Simulation summary

## LiAgTa₂Se₆ in R3, rhombohedral
DFT (PBEsol) results
second-order elastic constant C13: 46.07 GPa
second-order elastic constant C33: 93.52 GPa
second-order elastic constant C44: 15.46 GPa
Poisson's ratio (Voigt–Reuss–Hill average): 0.363
longitudinal wave speed cL in a polycrystal: 3.441 km s⁻¹
aggregate shear-wave velocity VS: 1.595 km s⁻¹

## NbMo3 in P4/mmm
DFT (PBEsol) results
second-order elastic constant C13: 154.2 GPa
second-order elastic constant C33: 461.4 GPa
second-order elastic constant C44: 91.10 GPa
Poisson's ratio (Voigt–Reuss–Hill average): 0.309
longitudinal wave speed cL in a polycrystal: 6.378 km s⁻¹
aggregate shear-wave velocity VS: 3.353 km s⁻¹

## AgZn₂AlTe₄ in I4̄2m, tetragonal
optPBE-vdW results
second-order elastic constant C13: 34.34 GPa
second-order elastic constant C33: 56.64 GPa
second-order elastic constant C44: 24.75 GPa
Poisson's ratio (Voigt–Reuss–Hill average): 0.310
longitudinal wave speed cL in a polycrystal: 3.558 km s⁻¹
aggregate shear-wave velocity VS: 1.868 km s⁻¹

## Ir₂CuAl in P4mm, tetragonal
DFT (PBEsol) results
second-order elastic constant C13: 220.6 GPa
second-order elastic constant C33: 268.8 GPa
second-order elastic constant C44: 173.2 GPa
ħω_p (directional average): 5.066 eV
in-plane Drude plasma frequency: 5.878 eV
unscreened plasma frequency along c: 2.812 eV